{"compound": "hexagonal Y3TiB8", "space_group": "P6/mmm, hexagonal", "method": "r²SCAN", "E_f [eV atom⁻¹]": -0.69}
{"compound": "orthorhombic Cd2ZnSe3", "space_group": "Cmc2_1, orthorhombic", "method": "r²SCAN", "calculated density [g/cm^3]": 5.466, "mean nearest-neighbour (NN) spacing [Å]": 2.553, "a-axis lattice constant [Å]": 4.203, "lattice parameter b [Å]": 22.09, "cell parameter along the c axis [Å]": 6.900, "average distance from the Se site to its 4 nearest neighbors [Å]": 2.591}
{"compound": "tetragonal MoPt3Al2", "space_group": "P4/mmm, tetragonal", "method": "LDA", "average volume per atom [Å3/atom]": 14.2}
{"compound": "tetragonal Ba2YAgO4", "space_group": "P4/mmm, tetragonal", "method": "WC", "calculated bandgap [eV]": 1.95}
{"compound": "monoclinic Ba2CN2I2", "space_group": "C2/m, monoclinic", "method": "PET-OMAD-S (machine-learned potential)", "remark": "without LO-TO splitting", "top zone-centre optical mode [cm-1]": 1941}
{"compound": "trigonal Te", "space_group": "P3_121, trigonal", "system": "uniaxial strain ∥ [0001]: +1%, transverse dimensions constant", "lab value": "unstrained Te (hexagonal, P3121): band gap 0.33 eV", "method": "GW (G0W0@r2SCAN)", "calculated lowest direct bandgap [eV]": 1.019}
{"compound": "In4Ga3AlAs8", "space_group": "P-4m2", "method": "PET-OMat-S (machine-learned potential)", "compression modulus [GPa]": 53}
{"compound": "trigonal ordered Ti0.5Hf0.5S0.5Se1.5", "space_group": "P3m1, trigonal", "method": "HSE", "remark": "doubtful: it includes the strain energy of another functional's geometry", "E_f [eV atom⁻¹]": -1.45}
{"compound": "tetragonal LaPdAsF", "space_group": "P4/nmm, tetragonal", "method": "r²SCAN", "calculated density [g/cm^3]": 7.693, "mean nearest-neighbour (NN) spacing [Å]": 2.577, "a-axis lattice constant [Å]": 4.120, "cell parameter along the c axis [Å]": 8.628, "average distance from the Pd site to its 4 nearest neighbors [Å]": 2.558}
{"compound": "CdMgZnSSe2", "space_group": "Cc", "system": "-0.75% uniaxial strain along [010]", "method": "DD-r2SCANH", "calculated lowest direct bandgap [eV]": 3.311}
{"compound": "Rb2SnZn2Te4", "space_group": "C2/m", "method": "HISS", "remark": "doubtful", "effective mass of electrons [m_e]": 0.30}
{"compound": "orthorhombic AlInSbBi", "space_group": "Pmm2, orthorhombic", "system": "-2.4% biaxial strain parallel to (010)", "method": "r²SCAN", "total energy per atom referenced to zero strain [meV/atom]": 11.03, "average of the two in-plane principal stresses (tension taken as positive) [GPa]": -2.220}